Simulation summary

When sodium in an interstitial position (Naᵢ) in BN (F-43m) (q = +1) is calculated with DFT (PBEsol), the sodium–boron distance for the 4 closest boron neighbors is 1.78 Å, the Na–B bond-stretching stiffness for each of the 4 B atoms closest to Na is 17.6 eV/Å², the sodium–nitrogen distance for the 6 closest nitrogen neighbors is 1.90 Å and the Na–N bond-stretching stiffness for each of the 6 N atoms closest to Na is 14.6 eV/Å².